First-principles data

formula	case	functional	remark	result
CH2CHCHC* → CHCHCHC* + H* on θ-CuAl2(101) (Al/Cu-terminated)	-	optB88-vdW//rev-vdW-DF2	the same calculation in rev-vdW-DF2 missed its lab check; the surface itself rearranges	activation energy (Ea) relative to the adsorbed reactant state 1.05 eV
(CH3)2NNH2* dissociation into N(CH3)2* and NH2* on Ru(0001) with 2.9 preadsorbed CH2CHCH2 per nm²	simulation cell of 1.02 nm² in the surface plane	optB88-vdW//rev-vdW-DF2	the same calculation in rev-vdW-DF2 missed its lab check on clean surfaces' barriers	activation energy (Ea) relative to the adsorbed reactant state 0.41 eV; ETS(covered) − ETS(clean), both relative to the gas phase 0.77 eV
bond scission in Hf(CH3)2* yielding Hf(CH2)(CH3)* + H* on Si-terminated HfSi(210) (axes chosen so that b < c < a)	-	rev-vdW-DF2	this method missed its lab check	activation energy (Ea) relative to the adsorbed reactant state 1.03 eV
reaction NiCp(NO)* → Ni(Cp)* + NO* on Al/Ni-terminated NiAl(110) precovered with 3.0 (Cp) per nm²	simulation cell of 1.64 nm² in the surface plane	r2SCAN+rVV10//rev-vdW-DF2	the same calculation in rev-vdW-DF2 missed its lab check on clean surfaces' barriers	activation energy (Ea) relative to the adsorbed reactant state 0.89 eV